Calculated properties

Y4CdAs4S [R3m], (11-20) slab, 6.8 Å film | GGA-PBE | VBM depth below vacuum 4.14 eV
Sn2AsI [R-3m], (11-20) slab, 4.2 Å film | GGA-PBE | VBM depth below vacuum 4.37 eV